crystal & space group & method & net magnetic moment [μB/atom] \\
\hline
Li$_2$Te & F-43m & hybrid DFT (HSE06) & 0.00 \\
TlICl2 & R-3m & r2SCAN+rVV10 & 0.00 \\
FrV3O6(TeO3)2 & P63 & DFT (r2SCAN) & 0.00 \\
Zr$_2$MoAu & P4/mmm & DFT (r2SCAN) & 0.00 \\